{"formula": "4H-carborundum", "sg": "P63mc, No. 186", "case": "nearest-neighbor O_{i}–Be_{Si} pair, 4H polytype, charge -1, Cs symmetry, atom: the defect's Be, with 1 O and 3 C as neighbours", "xc": "DFT-r2SCAN", "single-atom spring constant k_max along the stiffest direction with all other atoms clamped [eV/Å²]": 13.3, "intermediate principal value of the onsite force-constant tensor Φii (all other atoms clamped) [eV/Å²]": 10.9, "minimum principal value of the onsite force-constant tensor Φii (all other atoms clamped) [eV/Å²]": 7.91}
{"formula": "α-aluminum(III) oxide", "case": "nearest-neighbor Mg_{Al}–C_{Al} pair, charge -1, C1 symmetry, atom: the defect's C, with 3 O as neighbours", "xc": "DFT-r2SCAN", "single-atom spring constant k_max along the stiffest direction with all other atoms clamped [eV/Å²]": 42.9, "intermediate principal value of the onsite force-constant tensor Φii (all other atoms clamped) [eV/Å²]": 36.0, "minimum principal value of the onsite force-constant tensor Φii (all other atoms clamped) [eV/Å²]": 15.0}
{"formula": "wurtzite AlN", "sg": "P63mc", "case": "interstitial Al, charge -1, C1 symmetry, atom: the defect's Al, with 2 N and 5 Al as neighbours", "xc": "DFT-r2SCAN", "remark": "the structure may be metastable in r2SCAN; the structure changed as it relaxed", "single-atom spring constant k_max along the stiffest direction with all other atoms clamped [eV/Å²]": 34.3, "intermediate principal value of the onsite force-constant tensor Φii (all other atoms clamped) [eV/Å²]": 10.5, "minimum principal value of the onsite force-constant tensor Φii (all other atoms clamped) [eV/Å²]": 8.53}
{"formula": "B3 aluminium arsenide", "case": "O_{As}, charge +1, C3v symmetry, atom: the defect's O, with 3 Al as neighbours", "xc": "DFT-r2SCAN", "remark": "the structure may be metastable in r2SCAN", "single-atom spring constant k_max along the stiffest direction with all other atoms clamped [eV/Å²]": 10.1, "intermediate principal value of the onsite force-constant tensor Φii (all other atoms clamped) [eV/Å²]": 10.1, "minimum principal value of the onsite force-constant tensor Φii (all other atoms clamped) [eV/Å²]": 5.59}
{"formula": "alpha-gallium mononitride", "case": "nearest-neighbor P_{N}–Mn_{Ga} pair, charge +2, C3v symmetry, atom: the defect's P, with 1 Mn and 3 Ga as neighbours", "xc": "DFT-r2SCAN", "single-atom spring constant k_max along the stiffest direction with all other atoms clamped [eV/Å²]": 19.5, "intermediate principal value of the onsite force-constant tensor Φii (all other atoms clamped) [eV/Å²]": 16.9, "minimum principal value of the onsite force-constant tensor Φii (all other atoms clamped) [eV/Å²]": 16.8}
{"formula": "zinc-blende InP", "sg": "F-43m", "case": "P on In's site next to interstitial H, charge +1, C3v symmetry, atom: the defect's P, with 3 P as neighbours", "xc": "DFT-r2SCAN", "remark": "further local modes may be missing", "single-atom spring constant k_max along the stiffest direction with all other atoms clamped [eV/Å²]": 9.74, "intermediate principal value of the onsite force-constant tensor Φii (all other atoms clamped) [eV/Å²]": 9.73, "minimum principal value of the onsite force-constant tensor Φii (all other atoms clamped) [eV/Å²]": 8.36}
{"formula": "bixbyite In2O3", "sg": "Ia-3", "case": "Ga on In's site next to N on O's site, charge 0, C1 symmetry, atom: the defect's N, with 1 Ga, 3 In and 1 O as neighbours", "xc": "DFT-r2SCAN", "single-atom spring constant k_max along the stiffest direction with all other atoms clamped [eV/Å²]": 16.6, "intermediate principal value of the onsite force-constant tensor Φii (all other atoms clamped) [eV/Å²]": 9.38, "minimum principal value of the onsite force-constant tensor Φii (all other atoms clamped) [eV/Å²]": 6.65}
{"formula": "C", "sg": "Fd-3m", "case": "S on C's site next to S on C's site, charge 0, C2h but nearly D3d symmetry, atom: one of the defect's two S, with 1 S and 3 C as neighbours", "xc": "DFT-r2SCAN", "single-atom spring constant k_max along the stiffest direction with all other atoms clamped [eV/Å²]": 119.9, "intermediate principal value of the onsite force-constant tensor Φii (all other atoms clamped) [eV/Å²]": 28.7, "minimum principal value of the onsite force-constant tensor Φii (all other atoms clamped) [eV/Å²]": 26.3}
{"formula": "diamond cubic Si", "sg": "Fd-3m", "case": "B on Si's site next to interstitial Co, charge 0, C3v symmetry, atom: the defect's B, with 4 Si and 1 Co as neighbours", "xc": "DFT-r2SCAN", "single-atom spring constant k_max along the stiffest direction with all other atoms clamped [eV/Å²]": 15.3, "intermediate principal value of the onsite force-constant tensor Φii (all other atoms clamped) [eV/Å²]": 8.75, "minimum principal value of the onsite force-constant tensor Φii (all other atoms clamped) [eV/Å²]": 8.75}
{"formula": "sinoite (disilicon dinitride oxide)", "case": "nearest-neighbor C_{N}–Al_{Si} pair, charge 0, C1 symmetry, atom: the defect's C, with 2 Si and 1 Al as neighbours", "xc": "DFT-r2SCAN", "single-atom spring constant k_max along the stiffest direction with all other atoms clamped [eV/Å²]": 34.3, "intermediate principal value of the onsite force-constant tensor Φii (all other atoms clamped) [eV/Å²]": 26.7, "minimum principal value of the onsite force-constant tensor Φii (all other atoms clamped) [eV/Å²]": 8.68}
{"formula": "cubic boron nitride", "sg": "F-43m, No. 216", "case": "nearest-neighbor C_{N}–Be_{B} pair, charge -1, C3v symmetry, atom: the defect's C, with 3 B and 1 Be as neighbours", "xc": "DFT-r2SCAN", "single-atom spring constant k_max along the stiffest direction with all other atoms clamped [eV/Å²]": 43.4, "intermediate principal value of the onsite force-constant tensor Φii (all other atoms clamped) [eV/Å²]": 42.5, "minimum principal value of the onsite force-constant tensor Φii (all other atoms clamped) [eV/Å²]": 28.5}
{"formula": "2H-tungsten(IV) sulfide", "case": "nearest-neighbor H_{i}–V_{W} pair, 2H polytype, at the measured lattice, charge 0, Cs symmetry, atom: the defect's H, with 1 S as neighbours", "xc": "DFT-r2SCAN", "single-atom spring constant k_max along the stiffest direction with all other atoms clamped [eV/Å²]": 23.8, "intermediate principal value of the onsite force-constant tensor Φii (all other atoms clamped) [eV/Å²]": 1.81, "minimum principal value of the onsite force-constant tensor Φii (all other atoms clamped) [eV/Å²]": 1.61, "decrease in harmonic zero-point energy on replacing hydrogen with deuterium [meV]": 70}
{"formula": "zinc-blende GaAs", "sg": "F-43m", "case": "O on As's site next to interstitial H, charge +2, Cs symmetry, atom: the defect's H, with 1 O as neighbours", "xc": "DFT-r2SCAN", "single-atom spring constant k_max along the stiffest direction with all other atoms clamped [eV/Å²]": 45.3, "intermediate principal value of the onsite force-constant tensor Φii (all other atoms clamped) [eV/Å²]": 3.49, "minimum principal value of the onsite force-constant tensor Φii (all other atoms clamped) [eV/Å²]": 0.86, "decrease in harmonic zero-point energy on replacing hydrogen with deuterium [meV]": 87}
{"formula": "diamond-cubic germanium", "sg": "Fd-3m, No. 227", "case": "nearest-neighbor N_{Ge}–C_{Ge} pair, at the measured lattice, charge -3, C1 symmetry, atom: the defect's C, with 1 N and 2 Ge as neighbours", "xc": "DFT-r2SCAN", "single-atom spring constant k_max along the stiffest direction with all other atoms clamped [eV/Å²]": 64.8, "intermediate principal value of the onsite force-constant tensor Φii (all other atoms clamped) [eV/Å²]": 13.9, "minimum principal value of the onsite force-constant tensor Φii (all other atoms clamped) [eV/Å²]": 6.68}
{"formula": "monoclinic ZrO2", "sg": "P21/c", "case": "Si on Zr's site, charge -1, C1 symmetry, atom: the defect's Si, with 3 O as neighbours", "xc": "DFT-r2SCAN", "single-atom spring constant k_max along the stiffest direction with all other atoms clamped [eV/Å²]": 34.0, "intermediate principal value of the onsite force-constant tensor Φii (all other atoms clamped) [eV/Å²]": 25.7, "minimum principal value of the onsite force-constant tensor Φii (all other atoms clamped) [eV/Å²]": 20.4}
{"formula": "cassiterite (tin(IV) oxide)", "case": "nearest-neighbor N_{O}–F_{O} pair, charge 0, C2v symmetry, atom: the defect's N, with 3 Sn as neighbours", "xc": "DFT-r2SCAN", "single-atom spring constant k_max along the stiffest direction with all other atoms clamped [eV/Å²]": 31.4, "intermediate principal value of the onsite force-constant tensor Φii (all other atoms clamped) [eV/Å²]": 29.3, "minimum principal value of the onsite force-constant tensor Φii (all other atoms clamped) [eV/Å²]": 3.55}